Formula; Symmetry; Case; Method; Remark; Result
wurtzite AlN; -; Ge_Al-Ca_Al pair, charge 0, atom: Ca with 4 N at 2.18 to 2.24 Å, part of the defect; r²SCAN; -; ground-state partial charge on calcium from Bader analysis 1.40 e
beta-Ga2O3; C2/m, monoclinic; V_Ga-Hf_Ga pair, on the Ga site with 4 O neighbours at a mean 1.84 Å and the Ga site with 4 O neighbours at a mean 1.84 Å, net spin 1 μB at charge -1 and 0 μB at charge -2, in a metastable form at charge -1; r²SCAN; "it has rearranged away from the named sites; one charge is never the lowest (negative U); from an extrapolated curve; such barriers missed their lab check, and real ones can be far lower"; Marcus-theory energy barrier to electron capture, initial charge -1 0.64 eV
wurtzite-structure AlN with 25% of its cation sites occupied by Fe; -; stress-free, one quasi-random Al36Fe12N48 cell; r²SCAN+rVV10; "the same calculation in HSE06 missed its lab check; an electronic state is unsure"; calculated band gap (counting any defect levels) 0.59 eV
polar orthorhombic (Pca21) HfO2 with N on 3.12% of the anion sites and compensating vacancies on 1.56% of the O sites; -; (111) film at 0% biaxial strain, Hf32O61N2 cell, uniform polarization reversal with oxygen crossing the cation planes, through Pbcm; r²SCAN; "the same calculation in r2SCAN+rVV10 missed its lab check; real films switch at far lower fields"; "theoretical intrinsic coercivity from the steepest slope of the polarization-reversal path, forward 20.5 MV/cm; homogeneous-switching coercive field from the path's steepest slope, backward 19.5 MV/cm"
MgCp2 adsorbed on bare monoclinic HfO2(001); -; coverage 0.95 per nm², intact; r²SCAN+rVV10; "partly dissociated, with a bond stretched by over 18%; the surface is metastable, as it has a lower form; a bond of the surface opens"; "distortion energy of the surface on adsorption 1.19 eV; adsorbate preparation energy 2.26 eV; interaction energy between the deformed adsorbate and the deformed surface -6.38 eV; E_c^nl contribution to E_ads -0.74 eV"
surface-hydroxylated anatase TiO2(001) (4.7 OH_t/nm²); -; "surface Ti atom (bonded to 6 O; 1.5 Å below the adsorbate-free surface's top heavy atom) beside intact adsorbed trisilylamine, coverage 0.78 per nm²"; HSE06 ΔSCF on r²SCAN+rVV10 geometries; "its lab check passed, but had no case like this; the real surface's full reconstruction is left out; its calibration, in a metal, may not carry over; less sure, as electrons probably drifted into a level that the hole pulls down; less sure for a transition metal in a compound"; Ti 2p3/2 core-level binding energy (CLBE, from the surface's pre-adsorption vacuum level, aligned to one measured peak) 463.61 eV
third transition state for Ta–O bond cleavage in TaO(OH)2-OTaO(OH)2 (Ta2O5 cluster model) by H3PO4 in water; -; "no further explicit waters, etchant at 1 mol/L, a path on which the metal first binds the new group; at this point: Ta-O breaks"; B3LYP-D4/C-PCM; -; "length of the Ta–O bond to the leaving group 2.989 Å; magnitude of the imaginary wavenumber 87 cm-1"
Si2H6 on Si-terminated PtSi(011) (cell axes b < a < c) pre-covered with 5.1 F/nm²; -; 1.58 nm² cell; RPBE//rev-vdW-DF2; "the same calculation in rev-vdW-DF2 missed its lab check on clean surfaces; it may split as it lands"; "binding energy to the surface (negative if bound) 0.45 eV; adsorption energy penalty vs. the clean surface (positive = weaker binding) 0.23 eV"
hydroxylated α-Al2O3(1-102), with 4.1 terminal OH and 4.1 bridging OH per nm²; -; etch step *Al + *OH + HF(g) + HF(g) → *Al-F + HF(g) + H2O(g) (HF turning OH into H2O, with a second HF as the proton's relay), 1.22 nm² cell; rev-vdW-DF2//r²SCAN+rVV10; not checked against measurements; "reaction energy from separated reactants to separated products -0.51 eV; energy of the adsorbed products relative to the separated reactants -3.14 eV; E_des (both gaseous products together) 2.63 eV"
zinc-blende GaP; F-43m; vacancy of P, net spin 0 μB at charge +3 and 1 μB at charge +2; HSE06; "one charge is never the lowest (negative U); such values missed their lab check"; "Franck–Condon relaxation energy in charge state +3 after a vertical transition from charge state +2 0.47 eV; Huang-Rhys parameter for charge state +3, from the relaxed geometry of charge state +2 32; effective phonon energy at charge +3, +3/+2 configuration coordinate 14 meV; Franck–Condon relaxation energy in charge state +2 after a vertical transition from charge state +3 0.37 eV; Huang-Rhys parameter for charge state +2, from the relaxed geometry of charge state +3 27; effective phonon energy at charge +2, +3/+2 configuration coordinate 13 meV"
AlSb; F-43m, cubic; in shear on (111) along [-1-12], other stresses relaxed; HSE06 on r²SCAN geometries; on a coarse k-mesh that may miss the band edges; band-gap energy at the highest point of the r2SCAN stress–strain curve 0.00 eV
α-cristobalite SiO2(101) with 4.9 single silanols per nm²; -; reaction O-H* + SnMe(NMe2)3 → O-Sn(NMe2)3* + CH4 (first ligand exchange), 1.63 nm² cell; RPBE//r²SCAN+rVV10; not checked against measurements; "reactant adsorption energy (negative if bound) -0.25 eV; reaction energy from separated reactants to separated products -0.75 eV; ΔE (separated reactants → adsorbed products, before desorption) -0.67 eV; ΔE for desorption of the volatile product -0.08 eV"